r2SCAN-D4//ωB97X-D3(BJ) gives the gas-phase dissociative ionization e⁻ + Ge(SiMe3)Cl3 → GeCl3⁺ + SiMe3 + 2 e⁻ (remark: not checked against measurements) a thermochemical onset at 0 K of 11.78 eV. PBEsol gives a 5-atom Al cluster on bare monoclinic HfO2(-111) (lowest form found, unreacted with the surface) (remark: the same calculation in r2SCAN+rVV10 missed its lab check) a formation energy per atom with respect to bulk metal of 0.84 eV, a cohesive energy per atom of the adsorbed cluster, including its bonding to the surface, vs. free atoms (positive = bound) of 2.97 eV and a fragmentation energy, N → 3 + 2 atoms, both fragments adsorbed of 1.54 eV. RPBE//PBE0-D3(BJ) gives the gas-phase reaction Cu(iPr-amd) → Cu(CH3) + CH3CH(CH3)NC(CH3)NCHCH3 (iPr-amd: N,N'-diisopropylacetamidinate) (remark: not checked against measurements) a 298 K enthalpy of reaction of 55.6 kJ/mol. optB88-vdW on rev-vdW-DF2 geometries predicts that an ordered monolayer of the alkyne C10H18 (R-C≡CH → RCC* + ½ H2, R = octyl) on unmodified copper (111) (remark: not checked against measurements; a small difference, which magnifies errors) has a ΔE$_{rxn}$ per additional molecule for a coverage change from 3.64 to 4.55 nm⁻² (exothermic if negative) of -1.4 eV and a ΔE$_{rxn}$ per additional molecule for a coverage change from 4.55 to 5.21 nm⁻² (exothermic if negative) of -1.4 eV. rev-vdW-DF2//r2SCAN+rVV10 predicts that the reaction Ga* + SnCl4(g) → [1 Sn in Ga's place, with 1 Cl adsorbed]* + GaCl3(g) at a top Ga atom (originally bonded to 3 O) on bare beta-Ga$_{2}$O$_{3}$(010) (A = 1.37 nm² per surface cell) (remark: not checked against measurements; the surface is metastable, as it has a lower form) has a reaction energy ΔE of the surface conversion of -0.55 eV. rev-vdW-DF2 predicts that adsorbed AlBrCl$_{2}$ on Al/Sc-terminated Al$_{3}$Sc(111) has a length of the longest Al-Cl bond within the adsorbed species of 2.24 Å. PBEsol + Boltzmann transport with a constant mean free path gives OsMo$_{2}$B$_{2}$ (Pnnm) (DFT-r2SCAN optimised structure, c$_{0}$ < a$_{0}$ < b$_{0}$) (remark: not checked against measurements) a three-axis average of the transverse orbital MR at a field-mean free path product of 100 T nm of 3.7 %, a three-axis average of the transverse orbital MR at a field-mean free path product of 1000 T nm of 69 %, an orbital Δρ/ρ (B ∥ I, three-axis average, Bℓ = 100 T nm) of 2.0 % and an orbital Δρ/ρ (B ∥ I, three-axis average, Bℓ = 1000 T nm) of 28 %. HISS gives interstitial O near the interface of amorphous HfO2 on amorphous In3GaZn2O8 (0.9 Å into the amorphous HfO2 from interface 1, bonded to 2 Hf + 1 O at charge +1, bonded to 1 Hf + 1 In + 1 Zn at charge -2) (remark: one site in one model; the same calculation in HSE06 missed its lab check) a spacing of the (q/q−1) and (q+1/q) charge transition levels, U_eff = ε(q/q−1) − ε(q+1/q), at q = 0 of 1.00 eV and a spacing of the (q/q−1) and (q+1/q) charge transition levels, U_eff = ε(q/q−1) − ε(q+1/q), at q = -1 of -0.91 eV.